Simulation summary

Within HSE, Nb on Hf's site next to a vacancy of O in monoclinic HfO2 (P21/c) (charge -3, spin 1, on the O site with 3 Hf at a mean 2.08 Å, about C1 symmetry) (remark: the ground state is unsure) is found to have a sum of Hf atomic spin populations of 0.18 electrons, a sum of Nb atomic spin populations of 1.51 electrons and a sum of O atomic spin populations of 0.31 electrons.

Within PBEsol on HSE06 geometries, Rh on Hf's site in HfZrO4 (Pc) (polar orthorhombic phase, Hf and Zr in alternate (001) planes, charge +1, spin 1, about C1 symmetry) is found to have a sum of Hf atomic spin populations of 0.01 electrons, a sum of O atomic spin populations of 0.99 electrons, a sum of Rh atomic spin populations of 0.98 electrons and a sum of Zr atomic spin populations of 0.02 electrons.